DFT results

β-Si3N4(0001) with 6.0 NH2 and 6.0 NH per nm², Si atom (in ClHSi; bonded to H and Cl, and to N of the surface) of the adsorbed product of the step N-SiH2Cl* + H → N-SiHCl* + H2 (earlier: SiH2Cl2 binds at N-H and loses Cl as HCl), coverage 0.67 per nm²
functional: r2SCAN ΔSCF on r2SCAN+rVV10 geometries
remark: its lab check passed, but had no case like this; the product may have lower forms
Si 2p3/2 CLS in the initial-state approximation, relative to the substrate peak: 0.81 eV